Simulation summary

When BaSrCaH₂S₂ in I4mm, tetragonal is calculated with DFT (r2SCAN), the energy of formation is -1.62 eV/atom.
When Zr₃Ta₂Si₃C in P6₃/mcm, hexagonal is calculated with DFT (r2SCAN), the density is 8.47 g/cm³, the energy above competing phases is -3 meV/atom, the cohesive energy is 6.97 eV/atom and the states at Fermi level is 0.18 per eV per atom.
When KFe₅Si₂O₁₂ in C2, monoclinic is calculated with r2SCAN+U, the calculated least direct gap is 2.15 eV.
In the lab, DyAlO3 (Pnma) shows a density of 7.702 g/cm³ (perovskite, from unit-cell volume). When dysprosium aluminate perovskite is calculated with DFT (r2SCAN), the density is 7.78 g/cm³ and the energy above competing phases is -10 meV/atom.